According to RPBE, Cu3CaSrO5 [Imm2] (remark: doubtful: the cell and its end members may not have kept one structure) has an energy relative to the composition-weighted average of Sr2Cu3O5 and Ca2Cu3O5 in their Immm forms of 7.442 meV atom⁻¹.